Computed values

compound & system & method & remark & nearest nonbonded approach of adsorbate Sn to surface H [Å] & maximum adsorption-induced Sn–Cl bond length change [Å] \\
\hline
SnCl4 on the 2×1 reconstructed Si(100) surface terminated by one H per dimer atom & coverage 0.85 per nm², intact & r²SCAN+rVV10 & at best metastable, as a reacted form is lower in r2SCAN+rVV10 & 3.02 & 0.006 \\